Computed values

## U(P2S6)2 (space group I41/a), (110) surface plane, outermost layer a half layer of S, subsurface a half layer of S, S, P, P, S, S, S, U, S, S, S, P, P, S and 2 S, from the bulk band edges
r2SCAN+rVV10 results
CBM depth below vacuum: 5.27 eV